| formula | case | method | remark | IP − IP_bare (each from the bulk valence band edge and averaged over both faces) [eV] |
|---|---|---|---|---|
| T-phase (P42/nmc) Hf₀.₅Zr₀.₅O₂ (001) film with 6 layers of metal ions and vacuum on both sides | Miller indices referred to a 3.6 × 3.6 × 5.2 Å cell, alternating Hf and Zr planes, 2 HCl adsorbed per 26 Å² cell on each surface | r²SCAN+rVV10 | not checked against measurements; the bare film is only metastable; sensitive to the arrangement of H | 1.00 |
| freestanding (011)-oriented HfO₂ thin film 8 cation layers thick, cut from the ferroelectric orthorhombic Pca2_1 phase | polar axis along c, 4 H₂O adsorbed on each surface per 37 Å² cell | r²SCAN+rVV10 | not checked against measurements; the bare film is only metastable; some molecules are loosely bound and turn easily; sensitive to the arrangement of H | -0.12 |